When the I$_{C}$ defect in diamond (carbon) (q = +2, 1 unpaired spin) is calculated with HSE06 (remark: from a small supercell, whose images affect the defect strongly), the distance from I to C (the nearest C) is 1.89 Å, the stretching force constant between I and C (the nearest C) is 27.6 eV/Å², the distance from I to C (the 2nd to 3rd nearest C) is 1.89 Å, the stretching force constant between I and C (the 2nd to 3rd nearest C) is 20.9 eV/Å², the distance from I to C (the 4th nearest C) is 1.92 Å and the stretching force constant between I and C (the 4th nearest C) is 23.5 eV/Å².